Calculated properties

formula, symmetry, theory, ΔH_f [eV atom⁻¹]
monoclinic TlTaO4, P2/c, r2SCAN, -2.16